Simulation summary

Formula, Space group, Theory, Result
rhombohedral EuMnC2O6, #148, r2SCAN+SOC, "orbital moments (spins along c, Eu) -0.018 μB; orbital moments (spins along c, Mn) 0.001 μB; orbital moments (spins along a, Eu) -0.016 μB; orbital moments (spins along a, Mn) 0.002 μB"
tetragonal Ni3CoZr2Si4, #115, r2SCAN+SOC, "orbital moments (spins along a, Co) 0.037 μB"